DFT results

When tetragonal copper silver bromide CuAgBr<sub>2</sub> (P-4m2) is calculated with GFN1-xTB (tight binding), the V/N is 27.8 Å^3/atom.

We ran LAK on Cu3Au-type Ni<sub>3</sub>Pt and found that its N(E) within ~0.4 eV of E<sub>F</sub> is 1.033 states/eV per atom, its DOS spin polarization near E<sub>F</sub> is -75.18 % and its maximum site-projected spin moment is 0.974 μ_B.

When monoclinic Mo<sub>2</sub>SiGe (P2<sub>1</sub>) is calculated with GGA-PBE, the V/N is 15.1 Å^3/atom.

When a nanosheet of monoclinic HfZrSe<sub>2</sub>Te<sub>2</sub> (Cm) (2 layers thick) is calculated with rev-vdW-DF2, the cleavage energy E<sub>cl</sub> is 0.36 J m⁻².

We ran r²SCAN on neutral interstitial hydrogen (H<sub>i</sub>) in hcp osmium (+1.5% biaxial (0001) strain, 36-atom supercell, elemental reference states) (remark: doubtful: it includes the strain energy of another functional's geometry) and found that its formation energy E<sub>f</sub> is 0.82 eV.

In experiments on CuZn (Pm-3m), the formation enthalpy is -23.45 kJ/mol, or -0.1215 eV/atom (β′, 298 K). We ran GGA-PBE on β-brass (CuZn) (Pm-3m) (remark: doubtful: it includes the strain energy of another functional's geometry) and found that its enthalpy of formation is -0.09 eV atom⁻¹.

We ran PBE+D3(BJ) on F substituting for O (site 3 of 4) in a sheet of CuGaO2 (25% F) (remark: doubtful) and found that its work function Φ is 5.03 eV.

When the (010) surface of ScGaN2 (Pmc21) (5.9 Å film) is calculated with GGA-PBEsol, the EA is 2.22 eV.

When the (11-20) surface of YAlO3 (R-3c) (7.9 Å film) is calculated with GGA-PBE, the EA is 2.49 eV.

We ran PBE+D3(BJ) on a sheet of CaCdBr4 (P2/m) (3 layers) and found that its ionisation energy is 7.34 eV.

We ran GGA-PBE on a nanosheet of trigonal WSSe (P3m1) (2 layers thick) and found that its ionisation energy is 4.51 eV.

When a thortveitite-type indium germanate(110) slab (thickness t = 10.5 Å) is calculated with GGA-PBE (remark: doubtful: it includes the strain energy of another functional's geometry), the surface formation energy is 0.79 J m⁻².

When tetragonal intermetallic Zr<sub>2</sub>Ir (I4/mcm) is calculated with LDA, the N(E) within ~0.4 eV of E<sub>F</sub> is 1.083 states/eV per atom.

When TiO2 (rutile, P42/mnm) is measured, the mean surface energy is 2.2 J/m² (calorimetry). When the (010) surface of TiO2 (Pnma) (7.5 Å film) is calculated with PET-OMAD-S (machine-learned potential), the surface formation energy is 0.44 J m⁻².

When a wurtzite magnesium selenide(11-20) slab (thickness t = 10.6 Å) is calculated with PBE+D3(BJ) (remark: doubtful: it includes the strain energy of another functional's geometry), the surface formation energy is 0.60 J m⁻².

We ran GGA-PBEsol on a (100) film of NbWGe2Si2 (about 12 Å thick (on the ordered crystal's own axes), with Pt for the outermost Ge) and found that its work function Φ is 4.86 eV.